DFT results

Neutral Ir_Ti in tetragonal Al2CuIr2NiTi2 [P-4m2] (32-atom supercell, elemental reference states) was studied in PET-OMat-S (machine-learned potential), where its formation enthalpy equals 1.61 eV.
tetragonal B2FeMn2 [P4/mbm] was studied in SevenNet-l3i5 (machine-learned potential), where its elastic stiffness c44 equals 157.8 GPa, its Poisson's ratio (Voigt–Reuss–Hill average) equals 0.331, its aggregate compressional wave velocity V_P equals 7.030 km s⁻¹, its v_t (polycrystal) equals 3.532 km s⁻¹ and its Debye temperature from elastic constants equals 574.2 K.
The (11-20) surface of Cs4ZnAs2 [R-3m] (15.4 Å film) was studied in r2SCAN+SOC (remark: doubtful: it includes the strain energy of another functional's geometry), where its surface energy equals 0.24 J/m2.
Within DFT-PBEsol, MnRh5In4 [P4/mmm] is found to have an elastic stiffness c13 of 160.1 GPa, an elastic stiffness c33 of 221.4 GPa, an elastic stiffness c44 of 96.39 GPa, a highest spin moment of any atom of 3.768 μB, a Poisson's ratio (Voigt–Reuss–Hill average) of 0.340 and an aggregate compressional wave velocity V_P of 4.918 km s⁻¹.
the orthorhombic GaMgNO (100) surface [Pca21] (14.0 Å thick film) was studied in DFT (LDA), where its IP equals 5.31 eV.
Within DFT-PBEsol, LiAgAl2S4 [I-4] is found to have a direction-averaged hole mass m_h (harmonic mean) of 1.591 mₑ, a G_H of 21.99 GPa, an E_VRH of 58.67 GPa, an elastic stiffness c11 of 78.93 GPa, an elastic stiffness c12 of 46.53 GPa and an elastic stiffness c13 of 51.06 GPa.
Within HSE12s, the (010) surface of BaMg5Pt2 [Immm] (8.2 Å film) (remark: doubtful: it includes the strain energy of another functional's geometry) is found to have a surface energy of 0.72 J/m2.
Ni4Pt4Cu [I4/mmm] was studied in SevenNet-l3i5 (machine-learned potential), where its formation energy per atom equals -0.07 eV/atom.
Within hybrid DFT (HSE06), a neutral O vacancy (1-fold site) in NiRe2O8 [P-3m1] (33-atom cell) is found to have a calculated largest spacing between adjacent energy levels near the Fermi level of 3.314 eV, a calculated energy gap between occupied and unoccupied states of 3.314 eV, a net magnetic moment of the simulation cell (spin only) of 6 μB and a highest spin moment of any atom of 1.759 μB.
Within MACE-MPA-0 (machine-learned potential), triclinic Co4S3Sb4Te [P1] is found to have a G_H of 59.27 GPa, an E_VRH of 149.3 GPa, a max. Γ phonon freq. (computed cell) of 329.5 1/cm, a formation energy referenced to the P21/c phases of CoSbS and CoSbTe of 47.51 meV atom⁻¹, a Poisson's ratio (Voigt–Reuss–Hill average) of 0.259 and an aggregate compressional wave velocity V_P of 4.989 km s⁻¹.
Within PBEsol+U, O_N (next to 2 Hf and 4 Ti) in tetragonal Hf3N4Ti [P4/mmm] (substituted fraction x = 1/16) is found to have a density of states within about 0.4 eV of the Fermi energy of 0.355 states/eV per atom.
Neutral Zn_Pd in rhombohedral Cu2PdTi2Zn2 [R-3m] (supercell of 28 atoms) was studied in PBEsol+DMFT, where its largest persistent d-electron local moment in the paramagnet equals 0.481 μB and its largest instantaneous d-shell moment m_inst equals 1.762 μB.